First-principles data

Compound & Functional & Remark & Activation barrier relative to the adsorbed reactant [eV] \\
\hline
the reaction MoBr2* → MoBr* + Br* on Mo(110) & RPBE//rev-vdW-DF2 & the barrier may be too low, as DFT didn't follow the whole path & 0.43 \\